Computed values

Within DD-r²SCANH, tetragonal LuTaO₄ (I4̄m2, No. 119) is found to have a calculated minimum direct energy gap of 5.539 eV. CsRbLiInH6 (P3m1) (+1.6% biaxial strain in the (0001) plane) was studied in HISS+SOC, where its calculated minimum direct energy gap equals 3.005 eV. Within r²SCAN+D3(BJ), rhombohedral Ga₃AlP₃Sb (R3m, No. 160) is found to have a calculated minimum direct energy gap of 0.276 eV. Within optB88-vdW, monoclinic YSeO₃F (P2₁/m, No. 11) is found to have a calculated minimum direct energy gap of 4.266 eV. rhombohedral Sc₂In₂Ga₃N₇ (R3m, No. 160) (on the lattice of Sc2In2Al3N7) was studied in revPBE0, where its calculated minimum direct energy gap equals 2.978 eV. trigonal Pb₂Be₂SSe₃ (P3m1, No. 156) was studied in B3LYP, where its calculated minimum direct energy gap equals 1.708 eV. trigonal InAl₃P₄ (P3m1, No. 156) (+6.75% shear strain between [0001] and [1-100]) was studied in HSE06 hybrid DFT, where its calculated minimum direct energy gap equals 2.436 eV. Within DD-RSH-CAM, monoclinic Y₂H₂O₂SeS (Pm, No. 6) (on the lattice of In2H2O2SeS) is found to have a calculated minimum direct energy gap of 4.242 eV. hexagonal diamond Si (P63/mmc) (-0.75% biaxial strain in the (0001) plane) was studied in TPSS, where its calculated minimum direct energy gap equals 1.381 eV. Experimentally, unstrained Si (Fd-3m) has a smallest direct gap of 3.4 eV (300 K). Within HSE06 hybrid DFT, trigonal ZrTi₂Ni₃Si₃ (P3m1, No. 156) (on the lattice of ZrTi2Pt3Si3) is found to have a calculated minimum direct energy gap of 1.357 eV. Within evGW@r²SCAN, orthorhombic Tl₃VO₄ (Imm2, No. 44) (+0.75% uniaxial strain along [100]) is found to have a calculated minimum direct energy gap of 4.468 eV. rhombohedral CdZn₃S₃Se (R3m, No. 160) was studied in HSE06 hybrid DFT, where its calculated minimum direct energy gap equals 2.619 eV.